Q: What does r2SCAN+rVV10 give for monoclinic SSe₂Zr (space group P2₁/m)?
A: The heat of formation is -1.33 eV atom⁻¹.

Q: What does r2SCAN+U give for Cu15Mg8NiO32 (space group C2/m)?
A: The magnetization M is 0.05 μB/atom.

Q: What does r2SCAN+rVV10 give for monoclinic CaCe₃Se₄ (space group C2/m) (remark: 100% if the elements aren't told apart)?
A: The fraction of the Wulff shape covered by the predominant {hkl} family is 66 %.

Q: What does r2SCAN+rVV10 give for ZrFeP (space group Pnma)?
A: The largest atomic magnetic moment is 2.28 μB, the Js is 0.00 T, the absolute DOS spin polarization at EF is 0.00 % and the E(lowest non-FM order) − E(FM) is -77 meV per magnetic atom.

Q: What does HSE give for tetragonal Ge₂Se₆Si (space group I4̄2d)?
A: The calculated bandgap is 2.54 eV.

Task: estimate the r2SCAN+rVV10 result for hexagonal Co₁₂P₇Sc₂ (space group P6̄).
Answer: density 7.14 g/cm^3, energy relative to the most stable decomposition products 0 meV atom⁻¹, cohesive energy 5.18 eV atom⁻¹ and density of states at the Fermi energy 0.34 per eV per atom

Q: What does GGA-PBEsol give for tetragonal CuInO₃SSr₂ (space group P4/nmm)?
A: The magnetization M is 0.00 μB/atom.

Q: What does r²SCAN give for cubic GaPt₇ (space group Fm3̄m)?
A: The elastic shear modulus is 58 GPa and the Young's modulus is 161 GPa.